phonons at Γ and the response to a field (r2SCAN+rVV10) gives InSbSi<sub>2</sub>Te<sub>6</sub> [R3] (temperature: 600, bands: hse06, carriers: holes, doping: 19) a zero-frequency dielectric constant ε(0) given to AMSET of 24.0 and an effective polar optical phonon energy of 16 meV.
r2SCAN+rVV10 gives Fe(OH)F [R3m] (temperature: 300) (remark: without scattering by spins) a largest principal value of the r2SCAN BTE lattice thermal conductivity tensor at 300 K of 4.62 W m-1 K-1, an average lattice thermal conductivity κ<sub>L</sub> at 300 K without isotope scattering (Boltzmann transport equation, r2SCAN) of 4.41 W m-1 K-1, a κ<sub>ph</sub>,a (300 K, r2SCAN BTE) of 4.62 W m-1 K-1, a phonon thermal conductivity along b at 300 K from r²SCAN Boltzmann transport calculations of 4.62 W m-1 K-1 and a κ<sub>L</sub> along c at 300 K (r2SCAN-BTE) of 3.97 W m-1 K-1.
DFT (r2SCAN) predicts that YZnGa<sub>2</sub> [Cmcm] has a calculated energy gap of 0.00 eV.
r2SCAN+rVV10 predicts that Dy<sub>2</sub>CdTe<sub>4</sub> [Fd-3m] has an enthalpy of formation of -1.32 eV/atom.
DFT (r2SCAN) gives Rb<sub>8</sub>AuIn<sub>11</sub> [R-3c] a volumetric mass density of 4.23 g/cc, a decomposition energy ΔE<sub>d</sub> (compound minus competing phases) of 49 meV atom⁻¹, an atomization energy per atom of 2.03 eV/atom and a density of states at the Fermi level of 0.51 per eV per atom.
DFT (PBEsol) gives the (10-11) facet of BaCuGe [P6<sub>3</sub>/mmc] an E<sub>surf</sub> of 0.79 J/m^2.
DFT (r2SCAN) gives Mg<sub>2</sub>ZnO<sub>3</sub> [Immm] a volumetric mass density of 4.75 g/cc, a decomposition energy ΔE<sub>d</sub> (compound minus competing phases) of 30 meV atom⁻¹ and an atomization energy per atom of 4.73 eV/atom.
r2SCAN+rVV10 gives the (10-2) facet of RuN<sub>3</sub>Cl<sub>2</sub> [C2/m] an E<sub>surf</sub> of 0.09 J/m^2.
DFT (r2SCAN) predicts that Ba<sub>2</sub>Al<sub>3</sub>BS<sub>8</sub> [Pm] has a volumetric mass density of 2.98 g/cc, a decomposition energy ΔE<sub>d</sub> (compound minus competing phases) of 30 meV atom⁻¹ and an atomization energy per atom of 4.74 eV/atom.
strained cells' levels (r2SCAN, without spin-orbit coupling) predicts that TlCuZrSe<sub>3</sub> [Cmcm] (temperature: 600, bands: hse06, carriers: electrons, doping: 19) has a conduction-band deformation potential of 1.4 eV.
vdW-DF-cx gives ordered W<sub>0.5</sub>Mo<sub>0.5</sub>S<sub>4</sub> [P1] a magnetization M of 0.00 μB per atom.
hybrid DFT (HSE06) predicts that Ba<sub>2</sub>Ta<sub>2</sub>O<sub>7</sub> [Cmcm] has a mean atomic volume of 14.8 Å³ per atom.